Computed values

Q: What does DFT-PBEsol give for Rb2GeF2Cl4 (I4/mmm) (remark: without LO-TO splitting)?
A: The top zone-centre optical mode is 583 cm⁻¹.

Q: What does DFT (r2SCAN) give for NiNb5 (Cmmm) (+2% biaxial strain in the (001) plane) (remark: without LO-TO splitting)?
A: The top zone-centre optical mode is 244 cm⁻¹.

Q: What does hybrid DFT (HSE06) give for Hg2Mn2MgTe5 (Imm2) (on the lattice of MgCd2Hg2Te5) (remark: without LO-TO splitting)?
A: The top zone-centre optical mode is 261 cm⁻¹.

Task: estimate the hybrid DFT (HSE06) result for W3FeV4 (Im-3m) (+3.6% shear strain between [110] and [001]) (remark: without LO-TO splitting).
Answer: top zone-centre optical mode 335 cm⁻¹

Q: What does DFT (r2SCAN) give for PtTe2 (platinum ditelluride) (Fd-3m) (remark: without LO-TO splitting)?
A: The top zone-centre optical mode is 178 cm⁻¹.

Task: estimate the DFT-PBEsol result for CuSnBi (P63mc) (at 1 GPa) (remark: without LO-TO splitting).
Answer: top zone-centre optical mode 177 cm⁻¹

Task: estimate the MACE-MPA-0 (machine-learned potential) result for TiMo2Si3 (Amm2) (-1.5% uniaxial strain along [010]) (remark: without LO-TO splitting).
Answer: top zone-centre optical mode 368 cm⁻¹

Q: What does vdW-DF-cx give for AgCuS (copper silver sulfide) (P6_3/mmc) (on the lattice of NaCuS) (remark: without LO-TO splitting)?
A: The top zone-centre optical mode is 248 cm⁻¹.

Task: estimate the DFT-PBEsol result for Ga2ZnMgSr (I-4m2) (at 4 GPa) (remark: without LO-TO splitting).
Answer: top zone-centre optical mode 274 cm⁻¹

Task: estimate the DFT-PBEsol result for LiZn2ScSe4 (I-42m) (remark: without LO-TO splitting).
Answer: top zone-centre optical mode 355 cm⁻¹

Q: What does SG4 give for IrAuO2 (P6_3/mmc) (remark: without LO-TO splitting)?
A: The top zone-centre optical mode is 646 cm⁻¹.

Q: What does DFT (r2SCAN) give for NaIF2 (P6_3/mmc) (remark: without LO-TO splitting)?
A: The top zone-centre optical mode is 470 cm⁻¹.

Q: What does PET-MAD-S 1.6 (machine-learned potential) give for theta-tantalum mononitride (-1.5% biaxial strain in the (10-10) plane) (remark: without LO-TO splitting)?
A: The top zone-centre optical mode is 537 cm⁻¹.

Task: estimate the LC-ωPBE result for Sc2O2Se (P-3m1) (remark: without LO-TO splitting).
Answer: top zone-centre optical mode 537 cm⁻¹

Q: What does PET-MAD-S 1.6 (machine-learned potential) give for Zn3Cd3SeTe5 (P3m1) (at 1.5 GPa) (remark: without LO-TO splitting)?
A: The top zone-centre optical mode is 224 cm⁻¹.

Q: What does r2SCAN+D3(BJ) give for W3S5Se (P3m1) (remark: without LO-TO splitting)?
A: The top zone-centre optical mode is 441 cm⁻¹.